Simulation summary

According to DFT-PBEsol, Cs2NaTaTeSe3 (Cm) has a directionally averaged hole effective mass (harmonic mean) of 0.964 mₑ, a shear modulus (VRH average) of 5.88 GPa, an isotropic Young's modulus in the Voigt–Reuss–Hill (VRH) scheme of 15.45 GPa, a largest normal-mode wavenumber at the simulation cell's Brillouin-zone center of 275.5 cm-1, a mixing enthalpy with respect to I-42m Cs2NaTaSe4 and I-42m Cs2NaTaTe4 of -2.506 meV atom⁻¹ and a VRH Poisson's ratio of 0.315.